First-principles data

Calculations on double perovskite Cs2NaYBr6 with r2SCAN meta-GGA yield an electronic dielectric permittivity ε_el (r2SCAN meta-GGA) of 2.97.